First-principles data

Formula  System  Functional  Remark  Result
cyclo[C(CHC)CH(O)CHCHCHCH] adsorbed on Ru(10-15)  -  rev-vdW-DF2  this method missed its lab check  ΔEf (vs. CH4(g), H2O(g), H2(g)) 6.16 eV
InGaZnO4 (amorphous)  O atom (neighbours Ga at 1.93 Å (which has 5 O), Zn at 1.94 Å (4 O), Zn at 2.13 Å (5 O), In at 2.16 Å (6 O)), sample 6, generated by quenching, no defect introduced, smeared by 1 eV, energy axis anchored to the peak position measured for ZnO  LAK with a full core hole on r2SCAN geometries  not checked against measurements; a learned potential made the glass  peak absorption cross section at the oxygen K edge (1st peak out of 3) 1.07 Mb; σ_peak (O K-edge, 2nd of 3 peaks) 0.68 Mb; O K-edge XANES peak cross-section (peak 3 of 3) 0.56 Mb
dehydrated amorphous SiO2 with strained, exposed Si sites and 1.4 free OH/nm²  N atom (in C9H24N3Zr; bonded to 2 C and Zr; N-C 1.45 to 1.47 Å, N-Zr 2.12 Å) of reacted Zr(NEtMe)4 (split into C9H24N3Zr (on O and Si) and C3H8N (on Si)), adsorbed at a surface density of 0.69 × 10¹⁴ per cm²  HSE06 ΔSCF on r2SCAN+rVV10 geometries  its lab check passed, but had no case like this; one small patch, and a learned potential made the glass; the surface is metastable, as it has a lower form; other products may be lower  BE(N 1s) relative to E_vac of the surface prior to adsorption (single-line experimental calibration) 402.38 eV
substrate-free HfO2 film with a thickness of 6 cation layers, cut parallel to the (010) plane of the polar Pca21 crystal  c as polar axis, both surfaces N-substituted, each with 1 × 2 N replacing 1 × 3 O per 26 Å²  r2SCAN+rVV10  not checked against measurements  effective coordination number in cation layer 1 from the surface, averaged over both faces 4.8; effective coordination number in cation layer 2 from the surface, averaged over both faces 5.8; effective coordination number in cation layer 3 from the surface, averaged over both faces 6.8